Task: estimate the r2SCAN result for Y incorporated on the Ga sublattice (Y_Ga) in gallium phosphide (charge-state-specific ground-state geometry) (remark: not checked against measurements).
Answer: defect relaxation volume for q = 0 19.8 Å^3, dE_f/dε for biaxial strain in the (001) plane, tension positive, q = 0 -125 meV/% and slope of defect formation energy vs. axial tensile strain, uniaxial stress in the [110] direction, q = 0 -61 meV/%

Q: What does RPBE on rescaled rev-vdW-DF2 geometries give for F diffusion into the Pd(111) surface (the most weakly bound atom of an adsorbed layer of 5.0 F atoms/nm² (3 per cell), with the others left on the surface, from its most stable site on the surface to that 2.15 to 4.3 Å deep) (remark: not checked against measurements; the saddle leads to a state with a displaced host atom)?
A: The Ea (overall, without ZPE) is 2.92 eV.

Task: estimate the r2SCAN result for an O atom (bonded to 1 Ga and 2 Zn; 3.51 Å from the defect) at interstitial H (charge -1; as H on metal; nearest metals Ga at 1.6 Å, Zn at 2.5 Å, Zn at 3.0 Å, Zn at 3.1 Å and Zn at 3.2 Å) in a-GaZnO (Ga:Zn = 2:1) (remark: not checked against measurements; a learned potential made the glass; usually not the lowest form at this charge; without the cell's charged background, about 0.2 eV higher per unit of positive charge; with the core hole its sign may differ).
Answer: O 1s binding energy shift in the initial-state approximation, relative to the O mean in the pristine film -0.41 eV and O 1s binding energy shift in the initial-state approximation, relative to the same atom without the defect -0.15 eV

Task: estimate the ωB97M-V/SMD//B3LYP-D4 result for Int-1 in the solution-phase oxidation of the Ge-Se bond in the GeSe model GeH2(OH)-SeGeH3 by H2O2 in water (3 further explicit waters, etchant at 1 mol/L, multistep oxidation; at this point: with the bond whole after the oxidant has split).
Answer: Wiberg bond order (WBO) of the germanium–selenium bond to the leaving group 0.69, IAO atomic charge at the Ge centre 0.90 e and IAO-derived partial atomic charge on the Se being displaced 0.52 e

Task: estimate the ωB97X-D3(BJ) result for the gas-phase protolysis SiHCl3 + PH3 → PH2SiCl3 + H2.
Answer: singlet TS entropy relative to isolated reactants (T = 298 K, p = 1 bar) -145.3 J/(mol K) and ΔZPVE from the separated reactants to the singlet TS -3.3 kJ mol⁻¹

Task: estimate the rev-vdW-DF2 result for the band of the O-H stretch of weakly hydrogen-bonded OH bonded to Si (the higher in wavenumber of 2 such; 2 modes per cell) at the reacting site before the step O-H* + SiMe3(OMe) → O-SiMe2(OMe)* + CH4 on (101)-oriented alpha-cristobalite SiO2 with 4.9 Q3 Si-OH surface sites per nm² (1.6 nm² surface cell) (remark: such values missed their lab check in r2SCAN+rVV10).
Answer: mean harmonic wavenumber weighted by IR intensity 3623 1/cm

Task: estimate the rev-vdW-DF2 result for a single C adatom on uncoated RuAl(110).
Answer: shortest adatom–Ru bond length at the global-minimum site 1.85 Å, vertical adatom height in the most favourable adsorption site, referenced to the clean surface's outermost atom 1.13 Å, Bader charge at the lowest-energy site -0.83 e and adatom local spin magnetic moment, magnitude, by Hirshfeld analysis at the energetically most favourable site 0.00 μB

Task: estimate the HSE06 result for the Li-O pair (Li_Al–O_N) in aluminum nitride (charge 0, spin 1/2, about Cs symmetry, nucleus: Al with 4 N at 1.87 to 1.91 Å, 1.89 Å from the atom with the most spin, mean of 2 alike) (remark: the isotropic part lacks core polarization).
Answer: principal ²⁷Al hyperfine coupling of smallest magnitude -24.7 MHz, intermediate-magnitude principal component of A(²⁷Al) -27.2 MHz and principal ²⁷Al hyperfine coupling of largest magnitude -28.1 MHz

Q: What does HSE06 give for interstitial H close to the interface of Al2O3 on the In-terminated (001) surface of InP (1.5 Å into the InP from interface 2, the lower cation-terminated (001) face of InP against Al2O3, bonded to 1 P at charge +1, bonded to 2 In at charge -1, Fermi level at the VBM of InP, against H2 molecules) (remark: one site in one model; not checked against measurements)?
A: The ΔHf (q = +1) is -0.68 eV, the ΔHf (q = 0) is 1.09 eV and the ΔHf (q = -1) is 2.64 eV.

Q: What does RPBE ΔSCF on r²SCAN+rVV10 geometries give for a C atom (bonded to H, 2 C and Hf) of intact adsorbed HfCp(NMe2)3 on Ir(111) (clean surface) (surface concentration Γ = 0.98 nm⁻²) (remark: not checked against measurements; partly dissociated, with a bond stretched by over 18%)?
A: The core-level C 1s binding-energy shift (relative to C bonded to H, 2 C and Hf in gaseous HfCp(NMe2)3, after adding the adsorbate-free surface's work function) is -0.84 eV.

Task: estimate the HSE06 result for the La-Y pair (La_Hf–Y_Hf) in HZO (Pc) (polar orthorhombic phase, Hf and Zr in alternate (001) planes, charge -1, spin 1/2, about C1 symmetry, nucleus: O with 1 Zr at 2.07 Å, 1 O at 2.13 Å, 1 Y at 2.22 Å and 1 La at 2.29 Å, with the most spin) (remark: this charge is never the stable one).
Answer: oxygen-17 hyperfine interaction tensor eigenvalue closest to zero 29.9 MHz, ¹⁷O principal hyperfine coupling constant (middle by magnitude) 31.1 MHz, largest-magnitude principal value of the ¹⁷O hyperfine tensor -236 MHz and core-polarization contribution to the ¹⁷O isotropic hyperfine coupling constant 76.4 MHz

Q: What does PBEsol give for randomly placed interstitial C atoms in CoAl (Pm-3m) (11.8 per 100 lattice sites, begun with parallel moments) (remark: a cell changed shape, which a film might not allow; not fully relaxed)?
A: The mean absolute value of the on-site magnetic moments mi is 0.15 μB and the highest absolute value of the atom-resolved magnetic moments mi is 0.79 μB.